DFT results

Compound  Method  Remark  Standard deviation over sites beside voids of the effective correlation energy U [eV]
(O₂)_i in a-GaZnO (Ga:Zn = 1:5)  r²SCAN  a learned potential made the glass; not checked against measurements, and a related check on crystals missed  0.25
an interstitial O2 molecule in amorphous In-Ga oxide (In:Ga = 2:1)  HISS  a learned potential made the glass; not checked against measurements, and a related check on crystals missed  0.61
(O₂)_i in a-InGaO (In:Ga = 1:2)  DD-PBE0  a learned potential made the glass; not checked against measurements, and a related check on crystals missed  0.35
interstitial O₂ molecule in amorphous In-Ga-Zn oxide (In:Ga:Zn = 2:3:1)  HISS  a learned potential made the glass; not checked against measurements, and a related check on crystals missed  0.43
interstitially incorporated O₂ molecule in amorphous InGaZnO₄ prepared by melt quenching at 3 K/ps  DD-PBE0  a learned potential made the glass; not checked against measurements, and a related check on crystals missed  0.25
interstitial molecular O₂ in amorphous Ga₂O₃  HSE06 (relaxed in HSE06)  a learned potential made the glass; not checked against measurements, and a related check on crystals missed  0.63
(O₂)_i in a-InZnO (In:Zn = 5:1)  DD-PBE0  a learned potential made the glass; not checked against measurements, and a related check on crystals missed  0.39
interstitial O₂ molecule in amorphous In-Ga-Zn oxide (In:Ga:Zn = 3:2:1)  r²SCAN  a learned potential made the glass; not checked against measurements, and a related check on crystals missed  0.41
an interstitial O2 molecule in amorphous In-Zn oxide (In:Zn = 1:1)  DD-PBE0  a learned potential made the glass; not checked against measurements, and a related check on crystals missed; the sites that gave a value needn't be typical  0.39
interstitial O₂ molecule in amorphous In-Ga-Zn oxide (In:Ga:Zn = 3:1:2)  DD-PBE0  a learned potential made the glass; not checked against measurements, and a related check on crystals missed  0.54
(O₂)_i in a-InZnO (In:Zn = 1:5)  HISS  a learned potential made the glass; not checked against measurements, and a related check on crystals missed; the sites that gave a value needn't be typical  0.95
interstitial O₂ molecule in amorphous In-Ga-Zn oxide (In:Ga:Zn = 1:2:1)  HSE06 (relaxed in HSE06)  a learned potential made the glass; not checked against measurements, and a related check on crystals missed  0.34
interstitial O₂ molecule in amorphous In-Ga-Zn oxide (In:Ga:Zn = 2:1:2)  r²SCAN  a learned potential made the glass; not checked against measurements, and a related check on crystals missed  0.16
(O₂)_i in a-InZnO (In:Zn = 2:1)  r²SCAN  a learned potential made the glass; not checked against measurements, and a related check on crystals missed  0.44
an interstitial O2 molecule in amorphous In-Ga-Zn oxide (In:Ga:Zn = 2:1:1)  HSE06 (relaxed in HSE06)  a learned potential made the glass; not checked against measurements, and a related check on crystals missed  0.43
interstitial O₂ molecule in amorphous In-Ga-Zn oxide (In:Ga:Zn = 10:1:1)  HSE06  a learned potential made the glass; not checked against measurements, and a related check on crystals missed  0.42